DFT results

Crystal	Symmetry	Method	DOS at E_F [per eV per atom]
tetragonal B1 La1 N1 Pt1	P4/nmm, no. 129	r²SCAN	0.29